We ran DFT (r2SCAN) on AgCa2Ge2Si (Fmmm, No. 69) and found that its C44 is 28.0 GPa, its C55 is 58.1 GPa and its C66 is 28.4 GPa. When RhPtCuZn (F-43m) is calculated with DFT (r2SCAN), the ΔEf is -0.29 eV per atom. When AlCoTiV (F-43m, No. 216) is calculated with DFT (r2SCAN), the effective valence band density of states (300 K) is 2.8e+19 cm^-3, the splitting between the top valence band and the next same-spin band is 0.00 eV and the ΔE to VB top of opposite spin is 0.39 eV. When CaGaPd (P-62m, No. 189) is calculated with DFT (r2SCAN), the Ga NQCC (absolute value) is 10.7 MHz and the max. NQR freq. (Ga) is 6.11 MHz. We ran DFT (r2SCAN) on AgIrLa2Zn (P21/m, No. 11) and found that its imaginary part of the interband dielectric function at 0.5 eV is 89, its imaginary part of the interband dielectric function at 0.75 eV is 61, its imaginary part of the interband dielectric function at 1 eV is 42, its imaginary part of the interband dielectric function at 1.25 eV is 27, its imaginary part of the interband dielectric function at 1.5 eV is 20 and its imaginary part of the interband dielectric function at 2 eV is 15. We ran r2SCAN+rVV10 on C8H18Cl2N2O2Zn (P-1, No. 2) and found that its average Bader volume per N atom is 10.5 Å³, its average Bader volume per H atom is 6.2 Å³, its average Bader volume per Zn atom is 11.8 Å³, its average Bader volume per C atom is 7.6 Å³, its average Bader volume per O atom is 13.7 Å³ and its average Bader volume per Cl atom is 33.2 Å³. When Ca2BiInO6 (R-3) is calculated with DFT (r2SCAN), the number of electrons in occupied 5p states per In atom is 0.7, the indium 5p band centre (filled states only, valence band top at zero) is -2.64 eV, the number of electrons in occupied 2p states per O atom is 5.1 and the oxygen 2p band centre (filled states only, valence band top at zero) is -1.37 eV. When CrTi2 (I4/mmm, No. 139) is calculated with DFT (r2SCAN), the CIELAB lightness is 78, the a* is -1, the CIELAB b* is 6 and the C* is 6. When Rb3CeDy2S6 (C2/m) is calculated with hybrid DFT (HSE06) (remark: 4f levels left out), the computed band gap Eg is 2.95 eV. When CoIr6Mn (P4/mmm, No. 123) is calculated with DFT (r2SCAN), the real part of the relative permittivity at 633 nm is -13 and the imaginary part of the dielectric constant at a wavelength of 633 nm is 39. When Rh2S3 (R-3c, No. 167) is calculated with r2SCAN shifted to the HSE06 gap, the computed E_onset − Eg is 0.20 eV, the direct-transition absorption onset at α = 10 × 10⁴ cm⁻¹ is 1.79 eV, the 589 nm absorption coefficient due to k-conserving transitions is 43 per μm and the limiting efficiency of a 0.5-micrometre-thick solar cell based on the direct absorption spectrum is 26.7 %. We ran r2SCAN with spin–orbit coupling on C10H14CdN4O4 (P-1) and found that its valence-band spin splitting Δv is 0.00 meV, its k-linear spin-splitting coefficient of the valence band is 0.00 eV Å, its conduction band spin-splitting energy is 0.00 meV and its conduction band spin splitting parameter αc is 0.00 eV Å.